DFT results

Compound & Space group & Case & Functional & Remark & Substitution energy E_sub [eV] \\
\hline
monoclinic Al₂Ga₂NP₃ & Pm, No. 6 & point defect Si(Al) (site 1 of 4), 1 in 8 & HSE06 & - & 1.3 \\
Cd2SSe & Pmm2 & In substituting for Cd (site 5 of 6), 1 in 16 & LDA & doubtful: it includes the strain energy of another functional's geometry & 0.5 \\
MnCo2Ge & Fm-3m & Cr substituting for Ge, 1 in 8 & PBEsol & - & 1.6 \\
beta-BiNbO₄ & - & point defect Ag(Bi) (6-fold site), 1 in 4 & HSE06 & - & 4.8 \\
orthorhombic As₄Cd₂Ge & Pnma, No. 62 & point defect Ag(Cd), 1 in 8 & HSE06 & - & 0.9 \\
stannite Cu2HgSnSe4 & I-42m & Ag substituting for Cu, 1 in 8 & SOGGA & doubtful: it includes the strain energy of another functional's geometry & 0.3 \\
MgZrIn6 & P4/mmm & Ag substituting for Mg, 1 in 4 & PBEsol & - & 0.6 \\
rhombohedral Sb₂Se₂Te & R3m, No. 160 & point defect Cl(Te), 1 in 7 & HSE06+D3(BJ) & - & 0.1 \\
omega-B₂W & - & point defect Co(W), 1 in 16 & SOGGA11 & doubtful: it includes the strain energy of another functional's geometry & 0.5 \\
hexagonal BaBiCu & P6₃/mmc, No. 194 & point defect Sn(Bi), 1 in 8 & r²SCAN+rVV10 & - & 0.6 \\
orthorhombic B₃N₂P & C222, No. 21 & point defect S(N) (site 3 of 3), 1 in 8 & r2SCAN & - & 3.8 \\
cubic AlCoMn₂ & F-43m, No. 216 & point defect Cd(Mn) (next to 4 Co and 4 Mn), 1 in 16 & PET-OMat-S+D3(BJ) (machine-learned potential) & - & 2.4 \\
monoclinic Ba₂LaNbO₆ & C2/m, No. 12 & point defect Ga(Nb), 1 in 4 & SOGGA & doubtful: it includes the strain energy of another functional's geometry & 7.7 \\
trigonal SeSn₃Te₂ & P-3m1, No. 164 & point defect P(Se), 1 in 4 & PBEsol & doubtful & 1.0 \\
tetragonal P₂Pd₅Sr₂ & P4/mmm, No. 123 & point defect La(Sr) (16-fold site), 1 in 8 & PET-OMat-S (machine-learned potential) & - & -1.0 \\
triclinic Mo₃S₄Se₄Ta & P1, No. 1 & point defect Te(Se) (site 3 of 4), 1 in 8 & rVV10 & - & 0.6 \\
monoclinic O₆ScSr₂Zr & C2/m, No. 12 & point defect F(O) (3-fold site), 1 in 18 & r2SCAN & - & -3.8 \\
rhombohedral Co₃CuTaTi & R3m, No. 160 & point defect Sc(Ti), 1 in 4 & PBEsol & - & 0.1 \\
In2Al2As3Sb & P3m1 & S substituting for Sb, 1 in 4 & HSE06 & - & -0.1 \\
rhombohedral Hf₂PSe₂ & R-3m, No. 166 & point defect Mo(Hf), 1 in 14 & SevenNet-0 (machine-learned potential) & doubtful: it includes the strain energy of another functional's geometry & 2.0 \\
CdI2-type Se₂Sn & - & point defect Lu(Sn), 1 in 9 & LDA & doubtful: it includes the strain energy of another functional's geometry & -2.4 \\
2H-MoS2 & P63/mmc & Zn substituting for Mo, 1 in 18 & r²SCAN+rVV10 & - & 5.4 \\
tetragonal O₂Zr & P4₂/nmc, No. 137 & point defect Pt(Zr), 1 in 16 & r²SCAN+D3(BJ) & - & 10.7 \\
rhombohedral Al₂BiLaO₆ & R3, No. 146 & point defect Sn(Bi), 1 in 4 & HSE06 & doubtful: it includes the strain energy of another functional's geometry & 0.7 \\
orthorhombic ordered AlP₀.₁₂₅As₀.₇₅Sb₀.₁₂₅ & Pmm2, No. 25 & point defect Sn(P), 1 in 4 & r2SCAN & - & 2.7 \\
stibnite S₃Sb₂ & - & point defect Ge(S) (2-fold site), 1 in 24 & r²SCAN+rVV10 & - & 1.8 \\
HfPd & Cmcm & Pt substituting for Pd, 1 in 12 & BEEF-vdW & doubtful: it includes the strain energy of another functional's geometry & -1.0 \\
tetragonal NiRhSi₂ & P4mm, No. 99 & point defect Ge(Si) (next to 4 Ni, 2 Rh and 4 Si), 1 in 16 & r2SCAN & - & 0.6 \\
hexagonal Ge₄Zr₅ & P6₃/mcm, No. 193 & point defect Mo(Zr) (8-fold site), 1 in 20 & r²SCAN-L & doubtful: it includes the strain energy of another functional's geometry & 1.0 \\
monoclinic ordered SnPtS₂.₅Se₁.₅ & Pm, No. 6 & point defect Sb(S) (site 2 of 5), 1 in 10 & MACE-MPA-0+D3(BJ) (machine-learned potential) & - & 1.0 \\
Au2AgSn & P4/mmm & Pd substituting for Ag, 1 in 8 & r²SCAN+SOC & doubtful: it includes the strain energy of another functional's geometry & -0.5 \\
monoclinic ordered GaP₀.₂₅As₀.₇₅ & Cm, No. 8 & point defect Te(As) (site 6 of 6), 1 in 12 & LDA & doubtful: it includes the strain energy of another functional's geometry & 1.1 \\